Simulation summary

| compound | symmetry | method | result |
|---|---|---|---|
| copper cobalt tin sulfide (Cu2CoSnS4) | Fmm2 | WC | largest local magnetic moment (spin contribution) 1.950 μ_B |
| AgAlSb4O12 | P2/m | SevenNet-l3i5 (machine-learned potential) | VRH shear modulus G 45.17 GPa; Hill Young's modulus EH 121.0 GPa |